Simulation summary

The vacancy–S complex (V(Ga)–S(As)) in zincblende gallium arsenide (space group F-43m, cubic) (charge -1, spin 1/2, about Cs symmetry, nucleus: As with 4 Ga at 2.45 to 2.50 Å, 4.17 Å from the atom with the most spin, mean of 2 alike) was studied in DFT-HSE06 (remark: the isotropic part lacks core polarization; in a test radical the isotropic part was over 25% off the all-electron value), where its smallest-magnitude principal value of the ⁷⁵As hyperfine tensor equals 2.82 MHz, its arsenic-75 hyperfine tensor eigenvalue with the middle absolute value equals 3.76 MHz and its ⁷⁵As hyperfine principal component Azz (largest in magnitude) equals 51.8 MHz.